Simulation summary

near-interface N_O plus F in an a-HfO2/a-In2O3 stack, 2.3 Å from interface 1 on the amorphous In2O3 side | TASK (remark: one site in one model; the glass itself may hold the carrier; includes a wider rearrangement of the stack; an unsure charge correction; the same calculation in HSE06 missed its lab check) | transition level above valence band of amorphous In2O3 (+6/+4) 0.25 eV